* BN, thin (110)-oriented layer, approx. thickness 9 Å, Ga instead of the outermost B: PBE electronic DOS in a window of about ±0.2 eV centered on the Fermi energy 0.198 states/eV per atom
* TiPdSi2 in No. 31, (010) surface plane, slab thickness = 11.4 Å: PBE electronic DOS in a window of about ±0.2 eV centered on the Fermi energy 0.578 states/eV per atom